Calculated properties

Task: estimate the r²SCAN result for Y3RuGa3 (C2/m).
Answer: Y 4d PDOS per atom integrated over occupied states 1.9, yttrium 4d band centre (filled states only, Fermi level at zero) -1.79 eV, Ru 4d PDOS per atom integrated over occupied states 7.5, ruthenium 4d band centre (filled states only, Fermi level at zero) -1.85 eV, Ga 4s PDOS per atom integrated over occupied states 1.1 and gallium 4s band centre (filled states only, Fermi level at zero) -6.40 eV

Task: estimate the r²SCAN result for LaYRh4Sn2 (P-6m2).
Answer: La 5d PDOS per atom integrated over occupied states 2.0, lanthanum 5d band centre (filled states only, Fermi level at zero) -2.42 eV, La 4f PDOS per atom integrated over occupied states 0.2, lanthanum 4f band centre (filled states only, Fermi level at zero) -1.74 eV, Y 4d PDOS per atom integrated over occupied states 1.9 and yttrium 4d band centre (filled states only, Fermi level at zero) -2.46 eV

Q: What does r2SCAN+rVV10 give for CaSb6S8I4 (P-1)?
A: The Sb 5s PDOS per atom integrated over occupied states is 1.9, the centroid of the occupied Sb 5s PDOS (E_VBM = 0) is -8.03 eV, the Sb 5p PDOS per atom integrated over occupied states is 2.4, the S 3p PDOS per atom integrated over occupied states is 4.6, the centroid of the occupied S 3p PDOS (E_VBM = 0) is -2.53 eV and the I 5p PDOS per atom integrated over occupied states is 5.3.

Q: What does r²SCAN give for MnPt2 (I41/amd)?
A: The Mn 3d PDOS per atom integrated over occupied states is 5.5, the manganese 3d band centre (filled states only, Fermi level at zero) is -3.18 eV, the Pt 5d PDOS per atom integrated over occupied states is 9.0 and the platinum 5d band centre (filled states only, Fermi level at zero) is -3.48 eV.

Q: What does r²SCAN give for SrAu2Ga5 (C2/m)?
A: The Au 5d PDOS per atom integrated over occupied states is 9.5, the gold 5d band centre (filled states only, Fermi level at zero) is -5.47 eV, the Ga 4s PDOS per atom integrated over occupied states is 1.2, the gallium 4s band centre (filled states only, Fermi level at zero) is -6.23 eV, the Ga 4p PDOS per atom integrated over occupied states is 2.2 and the gallium 4p band centre (filled states only, Fermi level at zero) is -3.77 eV.

Task: estimate the r²SCAN result for YGe2 (Cmcm).
Answer: Y 4d PDOS per atom integrated over occupied states 2.1, yttrium 4d band centre (filled states only, Fermi level at zero) -2.29 eV, Ge 4s PDOS per atom integrated over occupied states 1.4, germanium 4s band centre (filled states only, Fermi level at zero) -8.12 eV, Ge 4p PDOS per atom integrated over occupied states 2.7 and germanium 4p band centre (filled states only, Fermi level at zero) -2.48 eV

Q: What does r²SCAN give for La6Ag5Sb (Immm)?
A: The Sb 5s PDOS per atom integrated over occupied states is 1.5, the antimony 5s band centre (filled states only, Fermi level at zero) is -9.48 eV, the Sb 5p PDOS per atom integrated over occupied states is 3.6 and the antimony 5p band centre (filled states only, Fermi level at zero) is -2.67 eV.

Q: What does r²SCAN give for La2TiPt4Sn3 (P-4m2)?
A: The La 5d PDOS per atom integrated over occupied states is 2.1, the lanthanum 5d band centre (filled states only, Fermi level at zero) is -2.31 eV, the La 4f PDOS per atom integrated over occupied states is 0.2, the lanthanum 4f band centre (filled states only, Fermi level at zero) is -1.86 eV, the Ti 3d PDOS per atom integrated over occupied states is 2.7 and the titanium 3d band centre (filled states only, Fermi level at zero) is -1.92 eV.

Task: estimate the r²SCAN result for Sc3Zn3O (Fd-3m).
Answer: Sc 3d PDOS per atom integrated over occupied states 2.0, scandium 3d band centre (filled states only, Fermi level at zero) -2.12 eV, Zn 3d PDOS per atom integrated over occupied states 9.9, zinc 3d band centre (filled states only, Fermi level at zero) -7.54 eV, O 2p PDOS per atom integrated over occupied states 5.0 and oxygen 2p band centre (filled states only, Fermi level at zero) -6.61 eV

Task: estimate the r²SCAN result for Ca2Zn2Ge (C2/m).
Answer: Zn 3d PDOS per atom integrated over occupied states 10, zinc 3d band centre (filled states only, Fermi level at zero) -7.31 eV, Ge 4s PDOS per atom integrated over occupied states 1.7, germanium 4s band centre (filled states only, Fermi level at zero) -8.26 eV, Ge 4p PDOS per atom integrated over occupied states 4.3 and germanium 4p band centre (filled states only, Fermi level at zero) -2.04 eV

Q: What does r2SCAN+rVV10 give for ordered GaSb0.5As0.5 (I-42d)?
A: The Ga 4s PDOS per atom integrated over occupied states is 1.1, the centroid of the occupied Ga 4s PDOS (E_VBM = 0) is -7.02 eV, the Ga 4p PDOS per atom integrated over occupied states is 1.9, the Sb 5s PDOS per atom integrated over occupied states is 1.4, the centroid of the occupied Sb 5s PDOS (E_VBM = 0) is -9.51 eV and the Sb 5p PDOS per atom integrated over occupied states is 3.4.

Task: estimate the r²SCAN result for Mg5Cu4Ag (P4/mmm).
Answer: Cu 3d PDOS per atom integrated over occupied states 9.9, copper 3d band centre (filled states only, Fermi level at zero) -3.17 eV, Ag 4d PDOS per atom integrated over occupied states 9.9 and silver 4d band centre (filled states only, Fermi level at zero) -5.45 eV

Task: estimate the r²SCAN result for Sc2CuZn (Fm-3m).
Answer: Sc 3d PDOS per atom integrated over occupied states 2.0, scandium 3d band centre (filled states only, Fermi level at zero) -1.74 eV, Cu 3d PDOS per atom integrated over occupied states 9.7, copper 3d band centre (filled states only, Fermi level at zero) -3.25 eV, Zn 3d PDOS per atom integrated over occupied states 9.9 and zinc 3d band centre (filled states only, Fermi level at zero) -7.32 eV

Q: What does r²SCAN give for V3CrPt12 (P4/mmm)?
A: The V 3d PDOS per atom integrated over occupied states is 3.7, the vanadium 3d band centre (filled states only, Fermi level at zero) is -2.24 eV, the Cr 3d PDOS per atom integrated over occupied states is 4.9, the chromium 3d band centre (filled states only, Fermi level at zero) is -1.96 eV, the Pt 5d PDOS per atom integrated over occupied states is 8.9 and the platinum 5d band centre (filled states only, Fermi level at zero) is -3.85 eV.

Task: estimate the r2SCAN+rVV10 result for C9H12Cl2NO4P (P-1).
Answer: C 2p PDOS per atom integrated over occupied states 2.8, centroid of the occupied C 2p PDOS (E_VBM = 0) -5.13 eV, H 1s PDOS per atom integrated over occupied states 0.6, centroid of the occupied H 1s PDOS (E_VBM = 0) -5.81 eV, P 3p PDOS per atom integrated over occupied states 1.3 and centroid of the occupied P 3p PDOS (E_VBM = 0) -5.78 eV

Q: What does r²SCAN give for ScRhAu (P6_3/mmc)?
A: The Sc 3d PDOS per atom integrated over occupied states is 1.8, the scandium 3d band centre (filled states only, Fermi level at zero) is -2.83 eV, the Rh 4d PDOS per atom integrated over occupied states is 8.6, the rhodium 4d band centre (filled states only, Fermi level at zero) is -2.23 eV, the Au 5d PDOS per atom integrated over occupied states is 9.6 and the gold 5d band centre (filled states only, Fermi level at zero) is -5.17 eV.